{"compound": "GaSb", "space_group": "Fm-3m", "method": "DFT (PBE)", "remark": "doubtful: it includes the strain energy of another functional's geometry", "formation energy from the elements [eV per atom]": 0.05, "observed": "GaSb (F-43m): formation enthalpy -41.8 kJ/mol (298 K)"}
{"compound": "Pr2CoTiO6", "space_group": "Fm-3m", "method": "r2SCAN meta-GGA", "remark": "doubtful: it includes the strain energy of another functional's geometry", "formation energy from the elements [eV per atom]": -3.02}